## ordered W$_{0.5}$Mo$_{0.5}$Se$_2$ (P2$_1$/m), uniaxial strain ∥ [100]: +2.4%
PBE+D3(BJ) results
cell volume per atom: 20 Å³ per atom